{"formula": "scandium mononitride", "sg": "Fm-3m", "case": "in tension along [111], other stresses relaxed", "xc": "r²SCAN", "Sc-N bond length (most elongated bond of this type) under a tensile strain of 0% [angstrom]": 2.249, "Sc-N bond length (most elongated bond of this type) under a tensile strain of 1% [angstrom]": 2.254, "Sc-N bond length (most elongated bond of this type) under a tensile strain of 2.5% [angstrom]": 2.262, "Sc-N bond length (most elongated bond of this type) under a tensile strain of 5% [angstrom]": 2.277, "Sc-N bond length (most elongated bond of this type) under a tensile strain of 7.5% [angstrom]": 2.293}